Computed values

Crystal; Space group; Case; Theory; Valence band maximum below the vacuum level [eV]
CsRbSb2S4; C2; (100) surface, 19.7 Å film; hybrid DFT (HSE06); 4.99